We ran SOGGA on Ba2Sr4ZrO8 (I4/mmm, no. 139) (remark: doubtful: it includes the strain energy of another functional's geometry) and found that its mixing energy relative to Sr6ZrO8 and Ba6ZrO8 in the Fm-3m structure is 29.09 meV/atom. When Ba4Sr2ZrO8 (I4/mmm, no. 139) is calculated with DFT-LDA (remark: doubtful: it includes the strain energy of another functional's geometry), the mixing energy relative to Sr6ZrO8 and Ba6ZrO8 in the Fm-3m structure is 29.82 meV/atom.